DFT results

| formula | space group | theory | volume [Å³/atom] |
|---|---|---|---|
| PtRb₂H₃At₃ | P31m | r²SCAN+rVV10 | 30.9 |
| HfNb4SnC4 | R3m | DFT (PBEsol) | 13.1 |